Computed values

[a learned potential, in random cells that it relaxed and DFT didn't] hexagonal Al5C3N in P63/mmc, No. 194, pair: C N: MLIP ordering energy (MLIP-relaxed cells, no DFT relaxation) = 63 meV atom⁻¹
[a learned potential, in random cells that it relaxed and DFT didn't] tetragonal Ti4MoN5 in I4/m, No. 87, pair: Mo Ti: MLIP ordering energy (MLIP-relaxed cells, no DFT relaxation) = -3 meV atom⁻¹
[a learned potential, in random cells that it relaxed and DFT didn't] Lu6Nb3C8 in P-31m, pair: Lu Nb: MLIP ordering energy (MLIP-relaxed cells, no DFT relaxation) = 6 meV atom⁻¹
[a learned potential, in random cells that it relaxed and DFT didn't] cubic Ba6Mg19In4 in F-43m, No. 216, pair: In Mg: MLIP ordering energy (MLIP-relaxed cells, no DFT relaxation) = 4 meV atom⁻¹
[a learned potential, in random cells that it relaxed and DFT didn't] Ti3Ru6AlSi2 in Immm, pair: Al Si: MLIP ordering energy (MLIP-relaxed cells, no DFT relaxation) = 1 meV atom⁻¹
[a learned potential, in random cells that it relaxed and DFT didn't] tetragonal Zr3Si2As4 in P4/nmm, No. 129, pair: As Si: MLIP ordering energy (MLIP-relaxed cells, no DFT relaxation) = 90 meV atom⁻¹
[a learned potential, in random cells that it relaxed and DFT didn't] orthorhombic Sc7Pd39BeAlSn8 in Imm2, No. 44, pair: Be Pd: MLIP ordering energy (MLIP-relaxed cells, no DFT relaxation) = 6 meV atom⁻¹
[a learned potential, in random cells that it relaxed and DFT didn't] tetragonal BaLa9Ge2S8 in P4/nmm, No. 129, pair: Ba La: MLIP ordering energy (MLIP-relaxed cells, no DFT relaxation) = 14 meV atom⁻¹